DFT results

Task: estimate the rev-vdW-DF2 result for SiH2I adsorbed on Si-terminated CoSi2(111) precovered with 1.3 iPr-amd per nm² (1.49 nm² cell, iPr-amd: N,N'-diisopropylacetamidinate).
Answer: smallest bond length between Si of the adsorbate and Co of the surface 2.28 Å, shortest bond from adsorbate Si to surface Si 2.73 Å, longest Si–H bond in the adsorbed species 1.51 Å and d_Si–I of the adsorbed species 2.60 Å